{"formula": "Sc2Pt3Al5", "sg": "Cmc21", "xc": "DFT-r2SCAN", "resistivity–mean free path product along the worst axis [×10⁻¹⁶ Ω m²]": 74.2}
{"formula": "YPdZnGe2", "sg": "I-4m2", "xc": "DFT-r2SCAN", "resistivity–mean free path product along the worst axis [×10⁻¹⁶ Ω m²]": 24.1}
{"formula": "Nb3SiTe6", "sg": "Pnma", "xc": "r2SCAN+rVV10", "resistivity–mean free path product along the worst axis [×10⁻¹⁶ Ω m²]": 107, "current spin polarization [%]": 10}
{"formula": "Sc2WRu5B2", "sg": "P4/mbm", "xc": "DFT-r2SCAN", "resistivity–mean free path product along the worst axis [×10⁻¹⁶ Ω m²]": 22.6}
{"formula": "FeIrZn", "sg": "Imm2", "xc": "DFT-r2SCAN", "resistivity–mean free path product along the worst axis [×10⁻¹⁶ Ω m²]": 12.3, "current spin polarization [%]": 52}
{"formula": "Pd3Al", "sg": "I4/mcm", "xc": "DFT-r2SCAN", "resistivity–mean free path product along the worst axis [×10⁻¹⁶ Ω m²]": 15.2}
{"formula": "VPd5Al", "sg": "P4/mmm", "xc": "DFT-r2SCAN", "resistivity–mean free path product along the worst axis [×10⁻¹⁶ Ω m²]": 38.7}
{"formula": "LaMg6Zn4", "sg": "P-6m2", "xc": "DFT-r2SCAN", "resistivity–mean free path product along the worst axis [×10⁻¹⁶ Ω m²]": 25.5}
{"formula": "La2Mg3Rh2", "sg": "C2/m", "xc": "DFT-r2SCAN", "resistivity–mean free path product along the worst axis [×10⁻¹⁶ Ω m²]": 25.4}
{"formula": "CrCoAs", "sg": "P-62m", "xc": "DFT-r2SCAN", "resistivity–mean free path product along the worst axis [×10⁻¹⁶ Ω m²]": 47.7, "current spin polarization [%]": 48}
{"formula": "La8As3NTe4", "sg": "R-3m", "xc": "r2SCAN+rVV10", "resistivity–mean free path product along the worst axis [×10⁻¹⁶ Ω m²]": 52.9}
{"formula": "Y3Zr4", "sg": "P63/m", "xc": "DFT-r2SCAN", "resistivity–mean free path product along the worst axis [×10⁻¹⁶ Ω m²]": 26.4}
{"formula": "Ag6InAl2", "sg": "C2/c", "xc": "DFT-r2SCAN", "resistivity–mean free path product along the worst axis [×10⁻¹⁶ Ω m²]": 15.0}
{"formula": "Mo2Pt9Zn", "sg": "P4/mmm", "xc": "DFT-r2SCAN", "resistivity–mean free path product along the worst axis [×10⁻¹⁶ Ω m²]": 25.1, "current spin polarization [%]": 40}
{"formula": "MoFe14Ge", "sg": "Cmmm", "xc": "DFT-r2SCAN", "resistivity–mean free path product along the worst axis [×10⁻¹⁶ Ω m²]": 23.5, "current spin polarization [%]": 37}
{"formula": "Y4P3Se", "sg": "I4/mmm", "xc": "DFT-r2SCAN", "resistivity–mean free path product along the worst axis [×10⁻¹⁶ Ω m²]": 29.2}
{"formula": "LaSc5In4", "sg": "P4/mmm", "xc": "DFT-r2SCAN", "resistivity–mean free path product along the worst axis [×10⁻¹⁶ Ω m²]": 59.3, "current spin polarization [%]": -5}
{"formula": "Ba4PtAg3", "sg": "Pmm2", "xc": "DFT-r2SCAN", "resistivity–mean free path product along the worst axis [×10⁻¹⁶ Ω m²]": 43.1}
{"formula": "Y8C3OSe4", "sg": "R-3m", "xc": "DFT-r2SCAN", "resistivity–mean free path product along the worst axis [×10⁻¹⁶ Ω m²]": 32.1}
{"formula": "Ni4CuZn", "sg": "Cmmm", "xc": "DFT-r2SCAN", "resistivity–mean free path product along the worst axis [×10⁻¹⁶ Ω m²]": 13.5}
{"formula": "Nb2SnC (niobium tin carbide)", "sg": "C2/m", "xc": "DFT-r2SCAN", "resistivity–mean free path product along the worst axis [×10⁻¹⁶ Ω m²]": 16.9}
{"formula": "Sc3PdCu8", "sg": "P3m1", "xc": "DFT-r2SCAN", "resistivity–mean free path product along the worst axis [×10⁻¹⁶ Ω m²]": 24.4}
{"formula": "PbCr3S5", "sg": "C2/m", "xc": "DFT-r2SCAN", "resistivity–mean free path product along the worst axis [×10⁻¹⁶ Ω m²]": 271, "current spin polarization [%]": -15}
{"formula": "Sc2Rh5ZnGe2", "sg": "P4/mbm", "xc": "DFT-r2SCAN", "resistivity–mean free path product along the worst axis [×10⁻¹⁶ Ω m²]": 74.9}
{"formula": "Ta3Co4B7", "sg": "Cmcm", "xc": "DFT-r2SCAN", "resistivity–mean free path product along the worst axis [×10⁻¹⁶ Ω m²]": 29.5, "current spin polarization [%]": 3}
{"formula": "ScZrRu", "sg": "Cmcm", "xc": "DFT-r2SCAN", "resistivity–mean free path product along the worst axis [×10⁻¹⁶ Ω m²]": 18.6}
{"formula": "PdCuAs", "sg": "I4mm", "xc": "DFT-r2SCAN", "resistivity–mean free path product along the worst axis [×10⁻¹⁶ Ω m²]": 9.92}
{"formula": "La2IrSn4", "sg": "Amm2", "xc": "DFT-r2SCAN", "resistivity–mean free path product along the worst axis [×10⁻¹⁶ Ω m²]": 59.5}
{"formula": "SrMgZnSn2", "sg": "P4/nmm", "xc": "DFT-r2SCAN", "resistivity–mean free path product along the worst axis [×10⁻¹⁶ Ω m²]": 182}
{"formula": "Eu6ReO12", "sg": "R-3", "xc": "DFT-r2SCAN", "resistivity–mean free path product along the worst axis [×10⁻¹⁶ Ω m²]": 337, "current spin polarization [%]": 100}
{"formula": "Pt3Cu2Ga", "sg": "Cmmm", "xc": "DFT-r2SCAN", "resistivity–mean free path product along the worst axis [×10⁻¹⁶ Ω m²]": 13.0}
{"formula": "Ca2NiSn2", "sg": "C2/m", "xc": "DFT-r2SCAN", "resistivity–mean free path product along the worst axis [×10⁻¹⁶ Ω m²]": 43.0}